DFT results

compound	symmetry	system	theory	remark	result	experimental value
InGaSe2	R3m	sheet, 4 layers	PBE+D3(BJ)	doubtful	electron affinity 4.40 eV	-
scheelite-type RbTcO4	I41/a	(001) surface, 9.8 Å film	DFT-PBEsol	-	ionization energy 7.53 eV	-
cubic ZnO (zinc monoxide)	F-43m	(110) slab, 11.3 Å film	DFT-PBEsol	-	electron affinity 4.98 eV	ZnO (P63mc): electron affinity = 4.35 eV (approximate)
orthorhombic TiSi (titanium monosilicide)	Cmmm	neutral interstitial N, 32-atom cell	DFT-PBEsol	-	density of states within about 0.4 eV of the Fermi energy 0.601 states/eV per atom	-
TaWN2	P-6m2	-	DFT-PBE	-	density of states within about 0.2 eV of the Fermi energy 0.429 states/eV per atom; Fermi velocity averaged over the Fermi surface 5.309 10⁵ m/s	-
sanmartinite (zinc tungsten oxide)	-	(001) slab, 4.9 Å film	DFT-PBEsol	-	electron affinity 3.99 eV	-
hexagonal close-packed elemental magnesium	-	neutral vacancy, 36-atom cell, from the pure elements	DFT-PBE	doubtful	formation energy E_f 0.84 eV	Mg (hcp, P63/mmc): vacancy formation energy = 0.79 eV
fcc elemental lead	-	(001) slab, 7.4 Å film	WC	doubtful	density of states within about 0.2 eV of the Fermi energy 0.806 states/eV per atom	-
monoclinic VMoH	Cm	(010) slab, 4.7 Å film	DFT-PBE	-	distance between the top and bottom atomic planes of the slab 3.833 angstrom; min. internuclear distance 1.769 angstrom	-
Ru2CoNi3Al6	Cmmm	(010) surface, 12.5 Å film	r2SCAN+rVV10	-	density of states within about 0.2 eV of the Fermi energy 0.409 states/eV per atom	-
Fe2Co3Ni3	Pmmm	Mn substituting for Ni (site 3 of 3), 8.33% Mn	DFT-PBE	-	density of states within about 0.4 eV of the Fermi energy 0.933 states/eV per atom; spin polarization around the Fermi energy -46.07 %; total magnetic moment per cell 50.69 μB; highest spin moment of any atom 2.880 μB	-
HfZrO4	Pmmn	(100) surface, 3.6 Å film	DFT-PBE	-	electron affinity 2.37 eV	-
rhombohedral PbCSi6	R3m	-	GFN1-xTB (tight binding)	-	V/N 20.7 Å^3/atom	-
TaSn2S3Se3	-	Te substituting for S (site 1 of 3) in a sheet, 1 in 9	DFT (r2SCAN)	doubtful	workfunction 5.42 eV	-
Mo2SSe3	P3m1	neutral S-on-Mo antisite (next to 3 S and 3 Se), 24-atom cell	PBE+D3(BJ)	doubtful: the moment doesn't fit the electron count, so bands are partly filled on this k-mesh	total magnetic moment per cell 0.687 μB; highest spin moment of any atom 0.089 μB	-
A-type scandium(III) oxide	-	(0001) slab, 16.7 Å film	DFT-PBE	-	theoretical direct gap E_g,dir 4.043 eV	bulk Sc2O3 (cubic, Ia-3): band gap = 6.0 eV